{"formula": "Sr2TeBr2", "sg": "P-3m1", "case": "S substituting for Br, 1 in 12", "xc": "r2SCAN+D3(BJ)", "remark": "doubtful: the moment doesn't fit the electron count, so bands are partly filled on this k-mesh", "net spin moment of the cell [μB]": 0.556, "largest spin moment on one atom [μB]": 0.098}
{"formula": "MgMn2Cl6", "sg": "C2/m, #12", "case": "V_Mg⁰ defect, supercell of 36 atoms", "xc": "r2SCAN+rVV10", "remark": "not the ground state", "net spin moment of the cell [μB]": 38, "largest spin moment on one atom [μB]": 4.554}
{"formula": "La4Zr3O12", "sg": "R-3", "case": "neutral Zr vacancy (site 1 of 2), 38-atom cell", "xc": "r2SCAN", "net spin moment of the cell [μB]": 4, "largest spin moment on one atom [μB]": 0.626}
{"formula": "Cs2ThCl6", "sg": "Fm-3m, #225", "case": "Ba_Cs defect, 1 out of 8", "xc": "r2SCAN+D3(BJ)-ATM", "net spin moment of the cell [μB]": 1, "largest spin moment on one atom [μB]": 0.203}
{"formula": "monoclinic MgWO4", "case": "Mo_Mg defect, 1 out of 4", "xc": "PBEsol", "remark": "doubtful: the moment doesn't fit the electron count, so bands are partly filled on this k-mesh", "net spin moment of the cell [μB]": 3.544, "largest spin moment on one atom [μB]": 1.552}
{"formula": "sillimanite (Al2SiO5)", "sg": "Pnma", "case": "Fe substituting for Si, 1 in 4", "xc": "PBEsol", "net spin moment of the cell [μB]": 4, "largest spin moment on one atom [μB]": 2.766}
{"formula": "orthorhombic FeSi2", "case": "Be_Si defect (site 1 of 2), 3.12% Be-doped", "xc": "r2SCAN+rVV10", "remark": "doubtful: the moment doesn't fit the electron count, so bands are partly filled on this k-mesh", "net spin moment of the cell [μB]": 1.506, "largest spin moment on one atom [μB]": 1.227}
{"formula": "Na5CuO2Te", "sg": "P4/mmm", "case": "I substituting for Te, 1 in 4", "xc": "N12", "net spin moment of the cell [μB]": 0.926, "largest spin moment on one atom [μB]": 0.027}
{"formula": "Na2PdH4", "sg": "I4/mmm", "case": "Fe substituting for Pd, 1 in 4", "xc": "MS0", "net spin moment of the cell [μB]": 2, "largest spin moment on one atom [μB]": 2.047}
{"formula": "Pb2HgS2I2", "sg": "C2/m", "case": "neutral Pb vacancy, 35-atom cell", "xc": "TASK", "net spin moment of the cell [μB]": 1.954, "largest spin moment on one atom [μB]": 0.320}
{"formula": "dittmarite-type KH2CoPO5", "case": "V_K⁰ defect, supercell of 40 atoms", "xc": "r2SCAN", "net spin moment of the cell [μB]": 13, "largest spin moment on one atom [μB]": 2.796}
{"formula": "ordered Cs0.5Rb1.5CdSn", "sg": "Pm, #6", "case": "V_Rb⁰ defect (site 1 of 3), supercell of 32 atoms", "xc": "vdW-DF-C09", "remark": "doubtful: the moment doesn't fit the electron count, so bands are partly filled on this k-mesh", "net spin moment of the cell [μB]": 0.679, "largest spin moment on one atom [μB]": 0.234}
{"formula": "Rb2Mn3S4", "sg": "C2/m", "case": "neutral Mn vacancy (site 1 of 2), 36-atom cell", "xc": "r2SCAN", "remark": "not the ground state", "net spin moment of the cell [μB]": 53, "largest spin moment on one atom [μB]": 4.345}
{"formula": "delafossite CuAlO2", "sg": "R-3m", "case": "Fe substituting for Cu, 25% Fe", "xc": "PBEsol+SOC", "net spin moment of the cell [μB]": 2.998, "largest spin moment on one atom [μB]": 2.832, "largest orbital moment on one atom, in size [μB]": 0.272}
{"formula": "wurtzite CdS", "case": "Ir_Cd defect, 1 out of 18", "xc": "PBEsol", "net spin moment of the cell [μB]": 3, "largest spin moment on one atom [μB]": 1.343}
{"formula": "PrTlMo2O8", "sg": "P4/nnc, #126", "case": "W_Mo defect, 1 out of 4", "xc": "r2SCAN", "net spin moment of the cell [μB]": 4, "largest spin moment on one atom [μB]": 1.828}
{"formula": "zinc-blende ZnSe", "sg": "F-43m", "case": "Ni substituting for Zn, 25% Ni", "xc": "LDA", "remark": "doubtful: the moment doesn't fit the electron count, so bands are partly filled on this k-mesh", "net spin moment of the cell [μB]": 1.767, "largest spin moment on one atom [μB]": 1.087}
{"formula": "BeCu2Cl4", "sg": "I-42m, #121", "case": "Cu_i⁰ defect, supercell of 35 atoms", "xc": "r2SCAN+D4", "net spin moment of the cell [μB]": 1, "largest spin moment on one atom [μB]": 0.155}
{"formula": "Sr3VN3", "sg": "Cmcm", "case": "neutral N vacancy (site 1 of 2), 28-atom cell", "xc": "BLYP", "net spin moment of the cell [μB]": 1}
{"formula": "Ba6ZrO8", "sg": "I4/mmm", "case": "K substituting for Ba, 1 in 12", "xc": "v2-sregTM", "net spin moment of the cell [μB]": 0.983, "largest spin moment on one atom [μB]": 0.074}
{"formula": "Sc3CrS6", "sg": "R-3", "case": "Br substituting for S, 16.7% Br", "xc": "PBEsol", "net spin moment of the cell [μB]": 4, "largest spin moment on one atom [μB]": 3.199}
{"formula": "ScGaN2", "sg": "P3m1", "case": "Si substituting for Ga, 1 in 9", "xc": "LDA", "remark": "doubtful", "net spin moment of the cell [μB]": 0.000, "largest spin moment on one atom [μB]": 0.000}
{"formula": "La2GeMoO8", "sg": "I-4, #82", "case": "In_Ge defect, 1 out of 5", "xc": "r2SCAN", "net spin moment of the cell [μB]": 1, "largest spin moment on one atom [μB]": 0.134}
{"formula": "MgCu2P2O8", "sg": "P1, #1", "case": "Sb_P defect (site 2 of 2), 1 out of 8", "xc": "r2SCAN", "net spin moment of the cell [μB]": 0.000, "largest spin moment on one atom [μB]": 0.722}
{"formula": "ordered AgCd0.5Zn1.5GaS4", "sg": "P1, #1", "case": "Ti_Ga defect (site 2 of 2), 1 out of 4", "xc": "optPBE-vdW", "net spin moment of the cell [μB]": 0.999, "largest spin moment on one atom [μB]": 0.793}
{"formula": "In3Al3PAs5", "sg": "R3, #146", "case": "V_In⁰ defect, supercell of 24 atoms", "xc": "PBEsol", "remark": "doubtful: the moment doesn't fit the electron count, so bands are partly filled on this k-mesh", "net spin moment of the cell [μB]": 0.582, "largest spin moment on one atom [μB]": 0.184}
{"formula": "LaBiO4", "sg": "P21/c, #14", "case": "F_O defect (site 4 of 4), 1 out of 16", "xc": "r2SCAN+D4", "remark": "doubtful", "net spin moment of the cell [μB]": 0.500, "largest spin moment on one atom [μB]": 0.073}
{"formula": "CrGaSe3", "sg": "Cc", "case": "Pb substituting for Cr, 1 in 6", "xc": "rVV10", "net spin moment of the cell [μB]": 14, "largest spin moment on one atom [μB]": 2.927}
{"formula": "CrPt6In", "sg": "P4/mmm, #123", "case": "C_i⁰ defect, supercell of 32 atoms", "xc": "TM", "remark": "doubtful", "net spin moment of the cell [μB]": 10.4}
{"formula": "Bi2Ge3O9", "sg": "P63/m", "case": "Ir substituting for Ge, 1 in 6", "xc": "PBEsol", "net spin moment of the cell [μB]": 1, "largest spin moment on one atom [μB]": 0.392}
{"formula": "wurtzite InP", "sg": "P63mc", "case": "Te substituting for In, 1 in 24", "xc": "AM05", "net spin moment of the cell [μB]": 0.992, "largest spin moment on one atom [μB]": 0.207}
{"formula": "tetragonal HfO2", "case": "W_Hf defect, 25% W-doped", "xc": "SOGGA", "net spin moment of the cell [μB]": 2, "largest spin moment on one atom [μB]": 1.533}